First-principles data

According to PBEsol, F substituting for O in a sheet of YOI (1 in 8) has a cell spin magnetic moment of 1 μ_B and a maximum atom-resolved spin moment of 0.076 μ_B. At the PW91 level, the WC-type niobium mononitride (11-20) surface (10.2 Å thick) (remark: doubtful: it includes the strain energy of another functional's geometry) shows an E_surf of 3.0 J/m2. According to PBE, the Co3 Ni1 O6 Pd2 (100) surface (C2/m) (14.2 Å thick) (remark: doubtful) has a DOS near EF (about ±0.2 eV) of 0.357 states/eV per atom. At the HSE06 level, the ilmenite magnesium metastannate (11-20) surface (8.0 Å thick) shows a computed minimum direct band gap of 2.802 eV. At the MACE-MPA-0 (machine-learned potential) level, face-centered cubic scandium shows a bulk modulus B0 of 49 GPa. When Sc (P63/mmc) is measured, the bulk modulus is 56.7 GPa (298 K). At the SevenNet-l3i5 (machine-learned potential) level, a neutral hafnium-on-zirconium antisite defect (HfZr) in ordered Hf0.5Zr0.5O2 (Pc) (supercell size: 24 atoms, reference: pure elements) shows a ΔEf of -0.6 eV. According to PBE, ordered Zr0.25Hf0.25Ti0.5N (C2/m) has a volume per atom of 11 Å³/atom. At the PBEsol level, the Mg1 O3 Zn2 (100) surface (Cmc2_1) (4.9 Å thick) shows an E_surf of 1.1 J/m2. According to PBE, the Hf1 O4 W1 (001) surface (P2_1) (15.6 Å thick) has a mean distance to the closest neighbouring atom of 2.038 Å, a film thickness (nucleus to nucleus) of 14.69 Å and a shortest nearest-neighbor distance of 1.927 Å. At the PBE level, gallium replacing silicon (GaSi) (site 2 of 4) in Ge2 Si1 (Pm) (on 1 of 8 sublattice sites) shows a substitutional energy of 0.2 eV. At the PET-MAD-S 1.6 (machine-learned potential) level, ordered Mg0.25Cd0.75S0.5Se0.5 (Cm) (remark: without LO-TO splitting) shows a highest-frequency Γ mode without LO–TO splitting of 338 cm⁻¹. According to PET-OMat-S (machine-learned potential), the (111) facet of Nb3Sn (niobium stannide) (Pm-3m) (7.2 Å thick) has an E_surf of 1.6 J/m2. According to PET-MAD-S 1.6 (machine-learned potential), C3 Nb1 Ta1 Ti1 (I4mm) has a volume per atom of 11 Å³/atom. According to PET-OMat-S (machine-learned potential), Co2 Ni2 Si7 W1 (R3m) has a formation enthalpy of -0.3 eV/atom. At the LDA level, a neutral carbon vacancy defect (VC) in As2 C2 Te1 (P-3m1) (supercell size: 35 atoms, reference: pure elements) (remark: doubtful: it includes the strain energy of another functional's geometry) shows a ΔEf of -1.6 eV. According to r²SCAN, C1 Ge3 Pb3 Sn1 (Amm2) has a density ρ of 7.325 g/cm3, a mean distance to the closest neighbouring atom of 2.530 Å, an a of 4.202 Å, a length of lattice vector b of 8.621 Å, a cell parameter along the c axis of 12.14 Å and a ⟨dNN⟩ for Pb of 2.488 Å.